{"compound": "adsorbed MoO2Cl2 on Mo(110) with preadsorbed O at 6.2 atoms/nm²", "system": "1.12 nm² cell", "method": "rev-vdW-DF2", "remark": "the layer rearranges into a higher form than its reference, and a lower one may exist; an adsorbed state may be short-lived; it may split as it lands", "net QTAIM charge on the adsorbate [e]": -2.06, "work function change upon adsorption, ΔΦ [eV]": 0.20, "highest harmonic vibrational frequency of the adsorbate [cm-1]": 524}
{"compound": "BH3 on Ru(0001) bearing a (2×2) quarter layer of O at hcp sites", "system": "coverage 0.99 per nm², intact", "method": "r2SCAN+rVV10", "remark": "at best metastable, as a reacted form is lower in r2SCAN+rVV10", "net atoms-in-molecules (Bader) charge on the adsorbate [e]": -0.17, "adsorption-induced work function change [eV]": 0.00}